| Formula | Space group | Case | Theory | Remark | Result |
|---|---|---|---|---|---|
| the gas-phase reaction Ga(SH)3 → Ga(SH)2 + SH | - | - | ωB97M-V//PBE0-D3(BJ) | not checked against measurements | DH_298 (bond dissociation enthalpy) 337.1 kJ/mol; reaction Gibbs energy, Δ$_r$G, at T = 298 K and p = 1 bar 290 kJ/mol; reaction Gibbs energy, Δ$_r$G, at T = 500 K and p = 1 bar 258 kJ/mol; reaction Gibbs energy, Δ$_r$G, at T = 700 K and p = 1 bar 226 kJ/mol |
| reaction Ta(N(CH3)2)5(g) + 3/2 [AlH(CH3)2]3(g) → Al3Ta(s) + 3/2 Al(CH3)3(g) + 5 CH3NCH2(g) + 5/2 H2(g) + 9/2 CH4(g) | - | - | r2SCAN+rVV10//rev-vdW-DF2 | this method missed its lab check, putting depositions too far uphill | reaction energy without zero-point or thermal corrections 5.17 eV; Gibbs reaction energy at 200 °C, all gases at 1 bar each -2.72 eV; Gibbs reaction energy at 300 °C, all gases at 1 bar each -4.21 eV; Gibbs reaction energy at 400 °C, all gases at 1 bar each -5.68 eV |
| quartz (silica) | P3$_2$21, no. 154 | Hf–vacancy complex (HfSi–VO), total spin moment of 1 μB in the +1 charge state and 0 μB in the 0 charge state | DFT-r2SCAN | one charge is never the lowest (negative U); from an extrapolated curve; such barriers missed their lab check, and real ones can be far lower | classical barrier for electron capture at charge state +1 (configuration-coordinate diagram) 1.85 eV |
| gaseous Ta(N(CH3)2)5 | - | 10 Pa diluted in 100 Pa N$_2$ | unimolecular rate theory on PBE0-D3(BJ) | the same calculation in ωB97M-V missed its lab check on main-group rates | log10(total rate constant/s⁻¹) for single-step unimolecular thermal decomposition at 100 °C -4.1; log10(total rate constant/s⁻¹) for single-step unimolecular thermal decomposition at 200 °C -0.3; log10(total rate constant/s⁻¹) for single-step unimolecular thermal decomposition at 300 °C 2.2; log10(total rate constant/s⁻¹) for single-step unimolecular thermal decomposition at 400 °C 3.9; thermal decomposition temperature, defined by k = 0.01 s⁻¹ for total one-step unimolecular decomposition 150 °C |
| tin-doped wurtzite ZnO (4.17% of the cation sites) with 4.17% compensating cation vacancies | - | cell and ions relaxed to zero stress, single Zn$_{44}$Sn$_2$O$_{48}$ SQS cell | DFT (LDA) | not checked against measurements; the gap is narrow, which makes responses unsure | static dielectric constant perpendicular to c at fixed strain 9.80; clamped static relative permittivity along the c axis 12.24 |
| a-Si$_3$N$_4$ with 4.3 NH$_2$/nm² and 4.3 NH/nm² | - | Hf(NO3)4 adsorbed on a full inhibitor layer of acetic acid (bound by AcOH + NH2* → C2H3O2* + NH3; 4.3 per nm²), less one molecule per cell,, 1.16 nm² supercell | HSE06-D3(BJ)//r2SCAN+rVV10 | not checked against measurements; one patch of a glass that a learned potential made; the slab has a lower form | molecular ΔE$_{ads}$ (negative for binding) -1.15 eV |
| the gas-phase ion-pair formation e⁻ + nPrOH → CH3CH2CH2O⁺ (rearranged) + H⁻ + e⁻ | - | parent molecule: 1-propanol | CCSD(T)//ωB97X-D3(BJ) | not checked against measurements | 0 K thermochemical limit for the reaction 9.85 eV |
| N at the coincidence interface of Rh(111) with Si-terminated 3C-SiC(111) | - | most stable site, one solute atom per 0.75 nm², matched at 4:3 surface cells, rotated by 30°, SiC strained by 0.7% and 0.7% | DFT-r2SCAN | an idealized interface, with no sites tried inside the SiC | distance between the nitrogen solute and its closest rhodium neighbor 1.88 Å; Bader charge of the N solute -0.80 e; Voronoi cell volume of the N solute 9.8 Å³ |
| chlorinated (0001) face of α-phase Al$_2$O$_3$ with surface densities of 5.1 nm⁻² for terminal Cl and 5.1 nm⁻² for μ-OH | - | etch step *AlCl + *O + HF(g) + HF(g) → *AlCl-F + *O-H + HF(g) (HF splitting its H-F bond over AlCl and O, with a second HF as the proton's relay), 1.37 nm² surface cell | r2SCAN+rVV10 | not checked against measurements; a higher saddle may lie on the way; the saddle covers only a later part of the step | activation energy relative to the start of the reaction path 0.16 eV; E(TS) − E(separated reactants) -0.86 eV; largest forward energy span between any two states of the reaction profile, including desorption 0.57 eV |
| indium gallium zinc oxide | R3m, no. 160 | Ta substituting for Zn (TaZn), ordered model, q = +3, n$_{def}$ = 1×10²⁰ cm⁻³, without phonon-carrier scattering | PBEsol (partly with r2SCAN force constants) + T-matrix and Boltzmann transport | the same calculation in r2SCAN missed its lab check on dopants that give free carriers; the defect's scattering is probably a little low; the real, disordered material conducts heat much less well | lattice thermal conductivity perpendicular to the c axis at room temperature 17.2 W/m·K; c-axis lattice thermal conductivity κ$_L$ at room temperature 13.2 W/m·K |
| amorphous In-Zn oxide (In:Zn = 1:1) | - | O atom (bonded to 2 In and 2 Zn; 3.40 Å from the defect) at interstitial H (charge -1; as H on metal; nearest metals Zn at 1.6 Å, In at 2.1 Å, In at 2.3 Å, Zn at 2.6 Å and Zn at 3.1 Å) | DFT-r2SCAN | such values missed their lab check; a learned potential made the glass; usually not the lowest form at this charge; includes a lasting rearrangement of the glass | ¹⁷O C_Q -1.71 MHz; quadrupolar asymmetry parameter η$_Q$ 0.83 |
| 4H-silicon carbide | - | Ti–C complex (Ti$_{\mathrm{Si}}$–C$_{\mathrm{i}}$), 4H polytype, charge +2, Cs symmetry, local vibrational mode: the 2nd highest of 2, mainly a stretch of Si-C, in a phonon gap | DFT-r2SCAN | - | mode kinetic energy fraction on the defect C 0.40; fraction of the mode's kinetic energy on a Si atom 1.88 Å from the defect's C atom 0.21; fractional contribution of a nearby carbon atom to the kinetic energy of the mode (greater of 2 such contributions) 0.10; fraction of the mode's kinetic energy on a nearby C atom (smaller contribution of 2 such atoms) 0.06; fraction of the mode's kinetic energy on one C atom 1.27 Å from the defect C atom 0.03; angle between the c axis and the displacement of the defect C atom 45 deg |
| CH3CH2C(O)CCHC* dissociation to CH3CHC(O)CCHC* + H* at the (110) surface of molybdenum | - | - | RPBE//rev-vdW-DF2 | - | E$_a$ from the adsorbed reactant 0.81 eV |
| rhombohedral bismuth telluride | - | As substituting for Bi (AsBi), chemical potentials referenced to the elemental phases | r2SCAN+rVV10 with HSE06 band edges | not checked against measurements | defect formation energy at mid-gap 0.85 eV; thermodynamically stable charge state at E$_F$ = E$_{VBM}$ + E$_g$/2 0.00 e |
| gas-phase dissociative electron attachment e⁻ + MoCp2H2 → MoCp2H + H⁻ | - | - | PBE0-D3(BJ)//ωB97X-D3(BJ) | not checked against measurements | 0 K thermochemical limit for the reaction 2.12 eV |
| TiN(111) + 1 ML O (next-layer N sites) + 1/3 ML H (on O) | - | reaction [C5H13O2Si]* + Ru(tmm)(CO)3 → [C5H13O2Si]Ru(tmm)(CO)2* + CO (Ru(tmm)(CO)3 = tricarbonyl(trimethylenemethane)ruthenium) at a full inhibitor layer of trimethoxy(propyl)silane (bound by Si(nPr)(OMe)3 + H* → SiC5H13O2* + CH4O; 1.8 per nm²), less one molecule per cell,, 1.62 nm² supercell | r2SCAN+rVV10 | - | net Bader charge of the reacting O atom at the TS -1.39 e; net Bader charge of the reacting Ru atom at the TS 0.86 e; net Bader charge of the reacting C atom at the TS 1.15 e |
| TiO$_2$:N,H (rutile, 1 N_O + 1 H_i in 8 f.u.) | - | most stable arrangement identified, unstressed, Cm (No. 8), ideal rutile frame with a ≤ b, mechanically clamped monodomain at 0 K | DFT (LDA) | the same calculation in r2SCAN+rVV10 missed its lab check; undoped rutile TiO2 comes out much too soft | min. principal dielectric constant (static) 143; intermediate principal component of the diagonalized static dielectric tensor 193; static dielectric constant κ along the highest-permittivity principal axis 246 |
| rutile GeO2 | P42/mnm | Hf on Ge's site, in its lowest form at each charge | DFT-r2SCAN | not checked against measurements | algebraically smallest eigenvalue of P$_{ij}$, the elastic dipole tensor, in the 0 charge state (positive if the crystal expands) 10.5 eV; P$_2$ (q = 0), elastic dipole tensor eigenvalue with P$_1$ ≤ P$_2$ ≤ P$_3$ (positive for expansion) 17.7 eV; elastic dipole tensor, max. principal value (q = 0, > 0 for expansion) 21.2 eV |
| wurtzite zinc oxide | - | Co diffusing interstitially, path: the lowest for long-range travel within one plane, charge +2 | DD-r2SCAN | a rival form or path lies close; the supercell may bias an open shell's anisotropy; not checked against measurements | ∂E$_m$/∂ε$_{biax}$ in the (001) plane, tensile strain positive -9 meV/%; minimum strain derivative of the migration barrier over orientations, uniaxial stress along [100] (tensile strain positive) -21 meV/%; upper limit over orientations of the slope of hopping barrier versus tensile strain, uniaxial loading along [100] 14 meV/% |
| nickel monoaluminide | Pm-3m, no. 221 | Pt diffusing by the vacancy mechanism, Al-site substitutional–vacancy pair, vacancy also on the Al site | RPBE on r2SCAN geometries | not checked against measurements; an upper bound; activation energies built on it missed their lab check | 3D migration barrier 2.03 eV; energy of the highest solute–vacancy exchange transition state above the lowest-energy solute–vacancy pair 0.98 eV |
| gas-phase dissociative ionization e⁻ + Ru(CO)4(NCMe) → Ru(CO)3(NCMe) + CO⁺ + 2 e⁻ | - | NCMe: acetonitrile | PBE0-D3(BJ)//ωB97X-D3(BJ) | not checked against measurements | 0 K thermochemical limit for the reaction 15.21 eV |
| unsupported 10-cation-layer (111) slab cleaved from ferroelectric o-ZrO$_2$ (Pca21) | - | c as polar axis, positive polar surface functionalized with OH⁻ and negative one with H⁺, areal density 1 per 46 Å² each | r2SCAN on r2SCAN+rVV10 geometries | not checked against measurements; sensitive to the arrangement of H | vacuum level difference between the polar faces (positive minus negative) 0.62 eV |
| gaseous HCO⁺ | - | singlet, cation of: formyl radical | ωB97X-D3(BJ) | - | harmonic vibrational frequency of mode 1 of 4 (ascending order) 880 cm-1; harmonic vibrational frequency of mode 2 of 4 (ascending order) 880 cm-1; harmonic vibrational frequency of mode 3 of 4 (ascending order) 2294 cm-1; harmonic vibrational frequency of mode 4 of 4 (ascending order) 3230 cm-1 |
| Ru monomer on a monolayer of Mo strained pseudomorphically to W(110) | - | - | transition-state theory on PBEsol with r2SCAN+rVV10's prefactor | not checked against measurements; the added element's arrangement is assumed | site-to-site jump frequency per path along the easiest direction at 25 °C 0.49 s⁻¹; site-to-site jump frequency per path along the easiest direction at 100 °C 170 s⁻¹; site-to-site jump frequency per path along the easiest direction at 250 °C 130000 s⁻¹; site-to-site jump frequency per path along the easiest direction at 400 °C 5.1e+06 s⁻¹ |
| Mo native oxide, modeled as a-MoO$_3$ with 4.1 OH/nm² | - | reaction O-[C3H9Si]* + MoO2Cl2 → O-MoOCl2(O[C3H9Si])* at a full inhibitor layer of (dimethylamino)trimethylsilane (bound by SiMe3(NMe2) + H* → SiC3H9* + C2H7N; 2.7 per nm²), less one molecule per cell,, at a gas pressure of 10 Pa, in a 1.46 nm² simulation cell | transition-state theory on ωB97M-V//r2SCAN+rVV10 | not checked against measurements; from a constrained structure, not a true saddle; one patch of a glass that a learned potential made; the product can fall back, so it assumes a further step that takes 1 s; with estimated vibrations | log10 of the net rate per site in s⁻¹ at 250 °C, ignoring competing reactions -15.7; log10 of the net rate per site in s⁻¹ at 400 °C, ignoring competing reactions -14.6; log10 of the net rate per site in s⁻¹ at 550 °C, ignoring competing reactions -14.5 |
| reaction of adsorbed NH$_3$ with adsorbed Br to produce adsorbed NH$_2$ and HBr on the Mo/N-terminated (001) surface of β-Mo$_2$N | - | - | rev-vdW-DF2 | not checked against measurements; the program warned about an electronic state | energy change of the surface reaction, each species adsorbed on its own 1.96 eV |
| P42/nmc tetragonal Hf$_{0.5}$Zr$_{0.5}$O$_2$, Zn on 6.25% of cation sites, compensating O vacancies on 3.12% of O sites | - | cell and ions relaxed to zero stress, single Hf$_{15}$Zr$_{15}$Zn$_2$O$_{62}$ SQS cell | r2SCAN+rVV10 | this method missed its lab check | mean static relative permittivity at constant strain 40.5; minimum principal static dielectric constant (clamped, constant strain) 20.0; middle eigenvalue of the static dielectric tensor at fixed strain 39.3; greatest principal value of the static relative permittivity tensor at zero strain change 62.1 |
| the gas-phase dissociative electron attachment e⁻ + SeOCl → SeO⁻ + Cl | - | - | r2SCAN-D4//ωB97X-D3(BJ) | not checked against measurements | 0 K thermochemical limit for the reaction 1.07 eV |
| native cobalt oxide, modelled as wurtzite CoO(0001) with 5.7 bridging OH/nm² | - | tricarbonyl(trimethylenemethane)ruthenium adsorbed, 1.40 nm² supercell | HSE06-D3(BJ)//r2SCAN+rVV10 | not checked against measurements | molecular ΔE$_{ads}$ (negative for binding) -0.67 eV |
| gaseous Ta(OEt)5 | - | name: pentaethoxotantalum | ωB97M-V without VV10//ωB97X-D3(BJ) | - | μ$_{tot}$ 1.43 D |
| HBr* → Br* + H* on Si-terminated tetragonal WSi$_2$(112) | - | - | harmonic transition-state theory on optB88-vdW//rev-vdW-DF2 | the same calculation in rev-vdW-DF2 missed its lab check on barriers | 200 °C forward rate constant, log10(k/s⁻¹) 12.3; 300 °C forward rate constant, log10(k/s⁻¹) 12.2; 400 °C forward rate constant, log10(k/s⁻¹) 12.2; log10 of the reverse rate coefficient in s⁻¹ per surface site at 300 °C, for unit coverages of the reacting species -3.4; log10 of the reactive sticking coefficient at 300 °C -0.1 |
| GaN (P63mc) with Ge on 2.78% of the N sites (1.2×10²¹ cm⁻³) | - | periodic array of neutral dopants, at the undoped r2SCAN lattice, no spin-orbit coupling | TASK on r2SCAN geometries | not checked against measurements | band velocity relative to the undoped band's (corrected for the array's band folding, valence band, at the level that one hole per dopant would reach) 0.96; retained unfolding weight (valence band, at the level for 1 hole per dopant) 69 %; share of the band on Ge (valence band, at the level that one hole per dopant would reach) 0.4 %; share of the band on the replaced atom before doping (valence band, at the level that one hole per dopant would reach) 2.1 % |